{"formula": "hexagonal Zn3N2 (trizinc dinitride)", "sg": "P63/mmc, hexagonal", "xc": "PET-OMAD-S (machine-learned potential)", "bulk modulus [GPa]": 147}
{"formula": "orthorhombic Ni2CuPb intermetallic", "sg": "Pmmn, orthorhombic", "xc": "mBEEF", "volume [Å³/atom]": 13.6}
{"formula": "Pd4Pt4Si3Ge", "sg": "I4mm", "xc": "optB88-vdW", "density of states within about 0.4 eV of the Fermi level [states/eV per atom]": 0.210}
{"formula": "tetragonal ScMn3Pt12 intermetallic", "sg": "P4/mmm, tetragonal", "xc": "PBEsol", "density of states within about 0.4 eV of the Fermi level [states/eV per atom]": 0.754, "spin polarisation near the Fermi level [%]": 28.94, "largest spin moment on one atom [μB]": 3.682}
{"formula": "MnFeAu4Pd3", "sg": "P-1", "case": "P-1 order with 67% unlike pairs", "xc": "PET-OMat-S (machine-learned potential)", "volume [Å³/atom]": 16.1}
{"formula": "monoclinic BiSr2SbO6", "sg": "C2/m, monoclinic", "xc": "PBEsol", "electron effective mass [m_e]": 0.44}
{"formula": "zircon gadolinium orthovanadate", "case": "-1.5% (100) biaxial strain", "xc": "HSE06", "calculated band gap [eV]": 4.50}
{"formula": "monoclinic ordered Sn0.25Ge0.75O2", "sg": "C2/m, monoclinic", "case": "+1% [100] uniaxial strain", "xc": "r²SCAN", "longest distance from Ge to its first shell of neighbours [Å]": 1.959, "mean transverse strain [%]": -0.330}
{"formula": "tetragonal barium lutetium manganese oxide (BaLuMn2O6)", "sg": "P4/mmm, tetragonal", "xc": "LDA+U+SOC", "density of states within about 0.2 eV of the Fermi level [states/eV per atom]": 0.241, "largest spin moment on one atom [μB]": 2.886, "largest orbital moment on one atom, in size [μB]": 0.011}
{"formula": "trigonal Ga5InP2As4", "sg": "P3m1, trigonal", "xc": "MACE-MPA-0 (machine-learned potential)", "formation energy [eV/atom]": -0.33}
{"formula": "orthorhombic C3H20N4Se10", "sg": "Fmm2, orthorhombic", "xc": "B1WC", "calculated band gap [eV]": 2.10}
{"formula": "cubic TiOsFeAl intermetallic", "sg": "F-43m, cubic", "case": "+3.6% biaxial strain in (001), no Poisson relaxation", "xc": "WC", "magnetic moment [μB/atom]": 0.23}
{"formula": "tetragonal CuNpAsO", "sg": "P4/nmm, tetragonal", "xc": "r²SCAN", "volume [Å³/atom]": 15.7}
{"formula": "Sc2CuAl3", "sg": "P3m1", "case": "on the lattice of Sc2CuGa3", "xc": "PET-OMAD-S (machine-learned potential)", "shear modulus (Hill average) [GPa]": 64.50, "Young's modulus (Hill average) [GPa]": 159.0, "elastic constant C11 [GPa]": 204.4, "elastic constant C12 [GPa]": 84.07, "elastic constant C13 [GPa]": 56.70, "elastic constant C33 [GPa]": 125.2}
{"formula": "yttrium hypocarbide electride", "case": "+5.4% shear deformation between [0001] and [11-20]", "xc": "LDA", "density of states within about 0.2 eV of the Fermi level [states/eV per atom]": 0.948, "mean Fermi velocity [10⁵ m/s]": 2.179}
{"formula": "cubic EuRh2 intermetallic", "sg": "Fd-3m, cubic", "case": "-2.4% (001) biaxial strain", "xc": "PBEsol+SOC", "density of states within about 0.2 eV of the Fermi level [states/eV per atom]": 2.421, "largest spin moment on one atom [μB]": 6.357, "largest orbital moment on one atom, in size [μB]": 0.652}